Calculated properties

| Compound | Space group | System | Functional | Remark | (+1/+2) level relative to the valence band maximum [eV] | (+1/+2) level's depth below the conduction band minimum [eV] |
|---|---|---|---|---|---|---|
| zircon-type LuVO4 | I41/amd | O vacancy | r2SCAN with HSE06 band edges | further charges may be stable | 3.28 | 1.20 |